Calculated properties

| compound | case | method | remark | result |
|---|---|---|---|---|
| slab model of the orthorhombic Pca21 Hf0.5Zr0.5O2 (111) surface (free-standing, 6 cation layers) | c-axis polarization, alternating hafnium and zirconium planes, uptake of 1 OH⁻ per 45 Å² on the positive face and as many H⁺ on the negative face | one-shot HSE06 on r2SCAN+rVV10 orbitals and geometries | not checked against measurements; sensitive to the arrangement of H; the k-mesh can miss a band edge | EA (bulk band edge, positive polar face) 2.00 eV; E_vac − E_CBM(bulk) at the negative polar face 1.36 eV |
| unsupported 8-cation-layer HfO2 (101) slab cleaved from the monoclinic P21/c phase | 2 H2O adsorbed on each surface per 41 Å² cell | r2SCAN+rVV10 | not checked against measurements; sensitive to the arrangement of H; the k-mesh can miss a band edge | electron affinity from the bulk CBM, averaged over both surfaces 2.54 eV |